formula & space group & method & rigidity modulus [GPa] & Young's modulus [GPa] & Poisson's ratio ν & mass per unit volume [g/cm^3] & bulk modulus [GPa] & universal elastic anisotropy index & expt. \\
\hline
SrCrTi(PO$_4$)$_3$ & R3c & r2SCAN+U & 58.5 & 153 & 0.31 & 3.35 & 135 & 0.36 & - \\
Na$_2$In$_2$GeSe$_6$ & Cc & r2SCAN+rVV10 & 9.2 & 24.3 & 0.32 & 4.37 & 21.3 & 1.2 & density = 4.38 g/cm³ (monoclinic, calculated from X-ray cell) \\
Cu$_2$CdSiSe$_2$S$_2$ & C2 & r²SCAN & 28.5 & 75.8 & 0.33 & 4.92 & 73.8 & 0.83 & - \\
CaCo$_4$B$_4$ & P4$_2$/n & r²SCAN & 130 & 322 & 0.24 & 5.88 & 205 & 0.28 & - \\
Ta$_3$NbCo$_2$ & Fmm2 & r²SCAN & 78.0 & 210 & 0.35 & 13.6 & 230 & 0.47 & - \\
Mg2FeRh4Sn & P4/mmm & r²SCAN & 92.3 & 234 & 0.27 & 8.97 & 170 & 0.10 & - \\
SrCuScSe$_3$ & Cmcm & r²SCAN & 27.5 & 70.9 & 0.29 & 5.27 & 56.1 & 2.4 & - \\
GdNiZn & P-62m & r²SCAN & 33.1 & 88.5 & 0.34 & 8.71 & 90.7 & 0.24 & - \\
Hf$_2$TaCo$_2$ & Immm & r²SCAN & 49.4 & 136 & 0.37 & 13.2 & 175 & 0.28 & - \\
Y3Pd7Ge4 & C2/m & r²SCAN & 48.2 & 129 & 0.33 & 8.71 & 128 & 0.32 & - \\
ZrTiAu$_4$ & P4/mmm & r²SCAN & 42.1 & 116 & 0.38 & 14.4 & 158 & 10 & - \\
MgCN$_2$ & Pnma & r²SCAN & 54.6 & 136 & 0.25 & 2.53 & 89.4 & 0.30 & - \\
C$_{11}$H$_9$CeN$_2$O$_7$ & P-1 & r2SCAN+rVV10 & 11.7 & 30.7 & 0.31 & 2.22 & 24.3 & 3.5 & - \\
YCuAu & P-6m2 & r²SCAN & 21.1 & 59.1 & 0.40 & 9.68 & 91.1 & 0.76 & - \\
Y2ScS3 & P-3m1 & r²SCAN & 51.1 & 131 & 0.28 & 4.42 & 101 & 2.2 & - \\
Mg$_4$Pt$_2$GaSi & P-6m2 & r²SCAN & 65.0 & 161 & 0.24 & 7.03 & 99.0 & 0.24 & - \\